Simulation summary

According to DFT-r2SCAN, Al2MgP4Si in P-42m, tetragonal has a magnetic moment of 0.00 μB/atom.
According to r2SCAN+rVV10, As2Nb3Te2 in R3m, rhombohedral has a magnetic moment of 0.00 μB/atom.
At the DFT-HSE06 level, O8SiTe2 in P-1, triclinic shows a magnetic moment of 0.00 μB/atom.
According to DFT-r2SCAN, BNSc3 in R-3m, rhombohedral has a magnetic moment of 0.00 μB/atom.